monoclinic Ti3CuGa3(001) (space group C2/m), 13.4 Å thick layer by HSE06 -> calculated bandgap energy 0.00 eV
trigonal Mg4Zn4S5Se3 (space group P3m1), neutral zinc vacancy defect (site 1 of 4), 48-atom simulation cell, with respect to the elemental phases by r2SCAN+rVV10 -> formation energy 4.67 eV